Crystal & Space group & System & Theory & Theoretical VBM–CBM gap [eV] & lab value \\
\hline
zinc-blende AlAs & No. 216 & uniaxial strain ε = +1.2% along [001] & PBE0@PBE & 2.74 & unstrained AlAs (F-43m): band gap 2.16 eV (298 K) \\